| crystal | system | theory | remark | spin-up resistance-area product [fΩ m²] | specific resistance of the spin-down channel [fΩ m²] |
|---|---|---|---|---|---|
| Co at the Σ7 (111) twist grain boundary in fcc Cu | solute in place of Cu, solute density per area 0.86 nm⁻² | PBEsol + Landauer transport | the same calculation in r2SCAN missed its lab check on pure metals' clean boundaries; the solute hardly binds there; the solute's site lies off the boundary plane; the solute changed the boundary's structure; what a magnetic solute adds depends strongly on the functional; may not be converged | 0.225 | 0.517 |
| Mn at a (11-22)[1-100] STGB in hcp Ru | solute in place of Ru, solute density per area 4.23 nm⁻² | PBEsol + Landauer transport | the same calculation in r2SCAN missed its lab check on pure metals' clean boundaries; the functionals differ widely on the added resistance; what a magnetic solute adds depends strongly on the functional; may not be converged | 0.930 | 1.11 |
| the (21-32) twin boundary in hcp Ti | - | r2SCAN + Landauer transport | this method missed its lab check | 5.43 | 5.39 |
| the Σ25 (430)[001] symmetric tilt grain boundary in CsCl-type RuAl | - | PBEsol + Landauer transport | the same calculation in r2SCAN missed its lab check on pure metals' clean boundaries; may depend on the cell's size; its magnetic state is unsure | 1.62 | 1.62 |
| interface between two B20 CoSi(001) slabs with 28.6 interfacial O atoms per nm² | bottom-to-top order, close-packed directions parallel | r2SCAN + Landauer transport | this method missed its lab check on sharp joins of pure metals; an idealized interface; may not be converged; sensitive to the cell, as the crystal has few channels; tunneling, so only an order of magnitude; a lower structure may exist | 78100 | 64600 |
| fcc Rh(111)–B20 CoSi(001) contact | lower crystal first, 15:5 ratio of surface cells, max. strain 1.6%, 3° between close-packed directions of adjacent crystals | r2SCAN + Landauer transport | this method missed its lab check on sharp joins of pure metals; an idealized interface; sensitive to the cell, as the crystal has few channels | 35.8 | 58.0 |
| hcp Ti(0001) / C54 TiSi2(001) junction | bottom-to-top sequence, commensurate at 19:7 surface unit cells, largest strain 0.9%, close-packed rows of consecutive crystals misoriented by 11°, indexed with a < b < c | LDA + Landauer transport | the same calculation in r2SCAN missed its lab check on sharp joins of pure metals; an idealized interface; may not be converged; its magnetic state is unsure | 6.85 | 6.85 |
| Mn at the Σ3 (112)[1-10] twin (coherent, symmetric tilt) in bcc Mo | solute in place of Mo, solute density per area 2.74 nm⁻² | LDA + Landauer transport | the same calculation in r2SCAN missed its lab check on pure metals' clean boundaries; the functionals differ widely on the added resistance; what a magnetic solute adds depends strongly on the functional; the functionals differ on the solute's moment; may not be converged | 1.49 | 1.29 |
| Mn substituting for Cu at the (112)[1-10] symmetric tilt grain boundary in θ-CuAl2 | 1.21 solute atoms per nm² | LDA + Landauer transport | the same calculation in r2SCAN missed its lab check on pure metals' clean boundaries; may include another fault beside the boundary; a lower structure may exist; the functionals differ widely on the added resistance; what a magnetic solute adds depends strongly on the functional; the functionals differ on the solute's moment; may not be converged; its magnetic state is unsure | 1.49 | 1.49 |
| fcc Rh(111) / Al-terminated θ-CuAl2(110) junction | stacking listed from the bottom, 3:1 coincidence supercell, up to 2.6% strain, close-packed rows aligned | PBEsol + Landauer transport | the same calculation in r2SCAN missed its lab check on sharp joins of pure metals; an idealized interface; its magnetic state is unsure | 3.18 | 3.18 |
| Mn at the Σ3 (111)[1-10] symmetric tilt grain boundary (coherent twin) in fcc Rh | substituting for Rh, 3.2 solute atoms per nm² | LDA + Landauer transport | the same calculation in r2SCAN missed its lab check on pure metals' clean boundaries; what a magnetic solute adds depends strongly on the functional; may not be converged | 0.228 | 0.470 |
| the fcc Ir(111) / about 10 Å of melt-quenched Ti2ON / fcc Ir(111) junction | the lowest in energy of 3 small samples, listed from the bottom up, close-packed rows parallel, the two leads aligned | LDA + Landauer transport | the same calculation in r2SCAN missed its lab check on sharp joins of pure metals; a learned potential made the glass; its magnetic state is unsure | 10.0 | 10.0 |
| Os2Al3-structured Ru2Al3(110) on both sides of 8 O atoms per square nanometre | bottom-to-top order, close-packed directions parallel | PBEsol + Landauer transport | the same calculation in r2SCAN missed its lab check on sharp joins of pure metals; an idealized interface; its magnetic state is unsure; a lower structure may exist | 12.1 | 12.1 |
| symmetric Σ5 [001] tilt grain boundary on the (310) plane of CsCl-type NiAl containing Mn in place of Al | solute coverage of 1.29 nm⁻² | LDA + Landauer transport | the same calculation in r2SCAN missed its lab check on pure metals' clean boundaries; what a magnetic solute adds depends strongly on the functional; may not be converged | 1.11 | 1.27 |
| fcc Cu(111) / 1 atomic plane of hcp Ti(0001) / fcc Cu(111) junction | bottom layer first, near-coincidence cell with 4, 3 and 4 surface unit cells, strain no more than 0.4%, twist angles between neighbouring crystals' close-packed directions θ1 = 30°, θ2 = 30°, leads mutually twinned | LDA + Landauer transport | the same calculation in r2SCAN missed its lab check on sharp joins of pure metals; an idealized interface; a layer is distorted or partly rebuilt; its magnetic state is unsure | 1.90 | 1.90 |
| L10 TiAl(101) / 4 atomic planes of hcp Ru(0001) / L10 TiAl(101) junction | aligned leads, parallel close-packed directions, layers given bottom to top with 2, 4 and 2 surface cells, strained no more than 2.7% | LDA + Landauer transport | the same calculation in r2SCAN missed its lab check on sharp joins of pure metals; an idealized interface; its magnetic state is unsure | 2.86 | 2.86 |